Task: estimate the MACE-MPA-0 (machine-learned potential) result for C$_{2}$GeTi$_{3}$ MAX phase ((0001) in-plane biaxial strain of +0.75%).
Answer: volume 12.5 Å3/atom

Task: estimate the PBE result for rhombohedral Cr$_{3}$Si$_{4}$Ti (R3, #146).
Answer: formation energy per atom -0.33 eV atom⁻¹

Q: What does PBEsol give for tetragonal CoNiSi$_{4}$ (P4/mmm, #123) (uniaxially strained by -1% along [001])?
A: The near-Fermi-level density of states (DOS, window half-width ≈ 0.2 eV) is 0.191 states/eV per atom.

Task: estimate the PBE result for orthorhombic BaO$_{6}$SnTi$_{2}$ (Imm2, #44).
Answer: hole eff. mass (directional harmonic avg.) 0.874 mₑ

Task: estimate the PET-OMAD-S (machine-learned potential) result for tetragonal GaIn$_{2}$PSb$_{2}$ (I$\bar{4}$m2, #119) (under uniaxial strain of +2% in the [001] direction, other dimensions fixed).
Answer: total energy per atom referenced to zero strain 2.567 meV/atom and uniaxial normal stress (compression negative) 1.395 GPa

Q: What does LAK give for a sheet of Sn3SSe5 (remark: doubtful)?
A: The E$_{vac}$ − E$_{CBM}$ is 5.16 eV.

Task: estimate the PBE result for Nd5Mn2Rh3 (I213).
Answer: formation energy per atom -0.35 eV atom⁻¹

Q: What does PET-OMat-S (machine-learned potential) give for trigonal C$_{2}$GeSn$_{3}$ (P3m1, #156)?
A: The formation energy per atom is 0.65 eV atom⁻¹.

Task: estimate the MACE-MPA-0+D3(BJ) (machine-learned potential) result for trigonal S$_{4}$SnV (P3m1, #156).
Answer: formation energy per atom -0.65 eV atom⁻¹

Task: estimate the r²SCAN result for monoclinic CdMg$_{2}$O$_{6}$Zn$_{3}$ (Cm, #8) (uniaxially strained by -0.75% along [001]) (remark: without LO-TO splitting).
Answer: ω$_{max}$(Γ) 594 cm⁻¹

Q: What does PET-OMAD-S (machine-learned potential) give for Pb3PSb (Pmm2) (remark: without LO-TO splitting)?
A: The ω$_{max}$(Γ) is 197 cm⁻¹.

Q: What does MACE-MPA-0 (machine-learned potential) give for monoclinic O$_{4}$SiSn (P2, #3) (uniaxially strained by +1.5% along [100])?
A: The volume is 14.9 Å3/atom.

Q: What does MS2 give for orthorhombic Ge$_{2}$Si$_{4}$Ta$_{3}$ (Fmm2, #42) (remark: doubtful: it includes the strain energy of another functional's geometry)?
A: The formation energy per atom is -0.27 eV atom⁻¹.

Q: What does PBE+D3(BJ) give for hexagonal Se$_{4}$WZr (P$\bar{6}$m2, #187) (lattice fixed to that of WMoSe$_{4}$)?
A: The near-Fermi-level density of states (DOS, window half-width ≈ 0.2 eV) is 0.363 states/eV per atom.

Task: estimate the PBEsol result for Co4NiGe (P-6m2) (at 7.5 GPa).
Answer: calculated energy band gap 0.00 eV

Task: estimate the HSE06@PBE result for trigonal Cd$_{2}$S$_{3}$SeZn$_{2}$ (P3m1, #156) (under uniaxial strain of +1.5% in the [0001] direction, other dimensions fixed).
Answer: calculated minimum direct band gap 2.089 eV

Task: estimate the PBE result for orthorhombic Mg$_{3}$W$_{2}$ (Fmmm, #69) (lattice fixed to that of W$_{2}$Al$_{3}$).
Answer: avg. NN distance r$_{NN}$ 2.696 Å and average of the 14 shortest interatomic distances from the Mg site 2.918 Å

Task: estimate the PBEsol result for SnSrZr2O6 (Cmmm).
Answer: formation energy per atom -2.94 eV atom⁻¹

Q: What does PBEsol give for rhombohedral TiZn$_{8}$Zr$_{3}$ (R3m, #160) (uniaxially strained by +1.5% along [0001])?
A: The volume is 15.7 Å3/atom.

Task: estimate the PBE result for orthorhombic AlAsGaIn$_{2}$P$_{3}$ (Pmm2, #25) (remark: without LO-TO splitting).
Answer: ω$_{max}$(Γ) 378 cm⁻¹

Task: estimate the MACE-MPA-0 (machine-learned potential) result for monoclinic CoNi$_{3}$Si$_{4}$ (Pm, #6) (sheared by +4.5% between the [100] and [010] axes).
Answer: total energy per atom referenced to zero strain 9.773 meV/atom and shear stress τ 5.807 GPa

Task: estimate the TPSS result for orthorhombic GeNi (Pnma, #62).
Answer: calculated energy band gap 0.00 eV

Task: estimate the LDA+SOC result for tetragonal Pt$_{2}$Si (+3.6% biaxial strain in (110), no Poisson relaxation).
Answer: near-Fermi-level density of states (DOS, window half-width ≈ 0.2 eV) 0.275 states/eV per atom and ⟨v$_{F}$⟩ 9.308 10⁵ m/s

Task: estimate the LDA result for Ge2SbInTe5 (P3m1).
Answer: volume 27.4 Å3/atom